First-principles data

According to HISS, substitutional Li on the Ti site in NiAs-type titanium monosulphide (sublattice concentration 1/18) has an electronic DOS in a window of about ±0.4 eV centered on the Fermi energy of 0.464 states/eV per atom.
At the LDA level, the (001) surface plane of SC16 gallium monoarsenide (t_film = 6.9 Å) shows an IP of 5.45 eV. In the lab, GaAs (F-43m) shows an ionisation energy of 5.68 eV ((001) face, 4x6 reconstruction, work function plus Fermi level position).